Calculated properties

PBE run on LaLuAl2O6 (I-42m) finished: volume = 10.7 Å³/atom
PBE run on fcc Ru(111) surface, 4.3-Å-thick slab (remark: doubtful: it includes the strain energy of another functional's geometry) finished: specific surface energy = 2.27 J m-2
HSE06@PBE run on YIn2GaN4 (Cm), (010) surface, 7.1 Å film finished: valence band maximum below the vacuum level = 5.24 eV
LDA run on rock-salt BaS(110) surface (Fm-3m), 20.2-Å-thick slab finished: calculated E_gap = 1.53 eV; vs experiment: bulk BaS (rock salt, Fm-3m): band gap = 3.78 eV (indirect)
LDA run on Ti2S2TeSe (Pm) (remark: doubtful: it includes the strain energy of another functional's geometry) finished: energy of mixing ΔE_mix (reference states: TiSSe and TiSTe, both in space group P3m1) = -0.265 meV atom⁻¹
PBEsol run on K4PtNi (R-3m) finished: lattice constant a = 5.288 Å, c = 26.12 Å, theoretical density = 3.230 g/cm^3, mean nearest-neighbor separation = 3.214 Å, shortest nearest-neighbor distance = 3.193 Å
PET-OMAD-S+D3(BJ) (machine-learned potential) run on Bi2Sb2STe3Se2 (Pm) finished: arithmetic mean of the Voigt and Reuss shear moduli = 18.86 GPa, VRH Young's modulus = 48.73 GPa, maximum zone-centre phonon frequency ω_max of the modelled cell = 224.9 cm⁻¹, energy of mixing ΔE_mix (reference states: Bi2Sb2STe5 and Bi2Sb2SSe5, both in space group Pm) = 5.899 meV atom⁻¹
LDA run on TiNbAl6 (C2/m), neutral vacant Al site (next to 8 Al, 3 Nb and 1 Ti), 24-atom supercell, referenced to the pure elements (remark: doubtful: it includes the strain energy of another functional's geometry) finished: energy of formation = 2.95 eV